| crystal | theory | remark | result |
|---|---|---|---|
| amorphous (SiO₂)₀.₆₇₅(B₂O₃)₀.₁₅₁(GeO₂)₀.₁₂(Li₂O)₀.₀₅₄ | r2SCAN+rVV10 | a learned potential made the glass | density 2.35 g/cm³ |
| amorphous As₂₀Sb₁₁Te₆₉ (at.%) | r2SCAN+rVV10 | a learned potential made the glass | density 5.650 g/cm³; Young's modulus 20.060 GPa; mean coordination 2.497; mean bond length 2.781 Å; formation energy 0.087 eV/atom |
| amorphous Ge₃₄Si₃₁Se₃₅ (at.%) | r2SCAN+rVV10 | a learned potential made the glass | density 4.071 g/cm³; Young's modulus 50.574 GPa; mean coordination 3.290; mean bond length 2.396 Å; formation energy -0.071 eV/atom |
| amorphous Si44Y34Mg12La10 oxide | a learned potential | - | density 3.952 g/cm³; number density 73.651 atoms/nm³; mean coordination of the cations 5.349 |
| amorphous Si56Al30P14 oxide | r2SCAN+rVV10 | a learned potential made the glass | density 2.347 g/cm³; Young's modulus 72.453 GPa; mean coordination of the cations 4.039; mean bond length 1.648 Å; formation energy -2.931 eV/atom |
| amorphous Fe₆₉Ti₁₄P₁₇ (at.%) | r2SCAN meta-GGA | a learned potential made the glass | density 6.689 g/cm³; mean coordination 12.275; mean bond length 2.608 Å; formation energy -0.201 eV/atom |
| amorphous Si66Al34 oxynitride with 64% N | r2SCAN+rVV10 | a learned potential made the glass | density 2.965 g/cm³; Young's modulus 196.809 GPa; mean coordination of the cations 4.081; mean bond length 1.762 Å; formation energy -1.762 eV/atom |
| amorphous Ge₁₆Sb₄₈Te₁₆Se₂₀ (at.%) | r2SCAN+rVV10 | a learned potential made the glass | density 5.659 g/cm³; Young's modulus 26.988 GPa; mean coordination 2.897; mean bond length 2.744 Å; formation energy 0.012 eV/atom |
| amorphous Sb46Se54 | r2SCAN+rVV10 | a learned potential made the glass | density 5.34 g/cm³ |
| amorphous As₄₈Se₅₂ (at.%) | a learned potential | - | density 4.258 g/cm³; number density 33.288 atoms/nm³; mean coordination 2.490 |
| amorphous Hf₀.₈Zr₀.₁₁Mg₀.₀₉O₁.₀₆N₀.₅₇ | r2SCAN+rVV10 | a learned potential made the glass | density 9.03 g/cm³ |
| amorphous Si₀.₆₂B₀.₃₈O₁.₁N₀.₄₇ | r2SCAN+rVV10 | a learned potential made the glass | density 2.310 g/cm³; Young's modulus 90.853 GPa; mean coordination of the cations 3.586; mean bond length 1.583 Å; formation energy -2.188 eV/atom |
| amorphous Ge₇Sb₃₂Se₆₁ (at.%) | r2SCAN+rVV10 | a learned potential made the glass | density 5.01 g/cm³ |
| amorphous Ge27Si8Se47.5Te17.6 | a learned potential | - | density 4.242 g/cm³; number density 31.262 atoms/nm³; mean coordination 2.713 |
| amorphous Hf₀.₇₁Si₀.₂₉O₀.₉₄N₀.₇₁ | r2SCAN+rVV10 | a learned potential made the glass | density 8.034 g/cm³; Young's modulus 158.937 GPa; mean coordination of the cations 5.398; mean bond length 2.041 Å; formation energy -2.605 eV/atom |
| amorphous Si₄₉Se₅₁ (at.%) | r2SCAN+rVV10 | a learned potential made the glass | density 3.21 g/cm³ |